Compound; Case; Functional; Remark; log10(reaction probability per collision from the gas) at 300 °C, site blocking by the layer ignored
the reaction Ru(acac)3* → Ru(acac)2* + acac* on Ru(0001) precovered with 7.5 H per nm²; 1.59 nm² cell, acac: acetylacetonate; harmonic transition-state theory on rev-vdW-DF2; "this method missed its lab check on clean surfaces' barriers; any barrier to entering the layer is left out; DFT didn't follow the whole path; may be too fast, as any rise to the separated fragments isn't counted"; 0.0
the reaction H2O* → OH* + H* on Mo(110) precovered with 2.3 (Cp) per nm²; 1.75 nm² cell; harmonic transition-state theory on rev-vdW-DF2; "this method missed its lab check on clean surfaces' barriers; any barrier to entering the layer is left out"; -0.1